[hybrid DFT (HSE06)] BaZnTi2O6 (C2/c): theoretical Eg (direct) = 4.90 eV, theoretical electronic band gap Eg with SOC included = 4.88 eV
[DFT (r2SCAN)] PuNi2Si2 (I4/mmm): Re(ε) at 633 nm = -0.14, imaginary dielectric function ε2(633 nm) = 10
[DFT (r2SCAN)] CuGaW2O8 (C2/c): b-axis electron effective mass = 1.2 mₑ, conduction-band effective mass at 7° from the a axis = 2.3 mₑ, electron effective mass at 7° from the normal to the ab plane = 4.6 mₑ
[DFT (r2SCAN)] Ta3NbGa2C2 (P3m1): enthalpy of formation = -0.59 eV atom⁻¹